Compound	Case	Method	Remark	Zn 2p XPS binding energy shift vs. the mean over Zn atoms in the defect-free film [eV]
glassy InGaZnO4	Zn atom (neighbours O at 1.87, 1.89 and 1.91 Å; nearest metal Ga at 2.98 Å; 2.7 Å from the defect) at an O vacancy (charge +2; the missing O was bonded to 1 In, 2 Ga and 1 Zn; nearest metals Ga at 2.2 Å, Ga at 2.2 Å, In at 2.3 Å, Zn at 2.7 Å and In at 3.3 Å)	LAK ΔSCF on r²SCAN geometries	not checked against measurements; a learned potential made the glass; without the cell's charged background, about 0.2 eV higher per unit of positive charge	0.66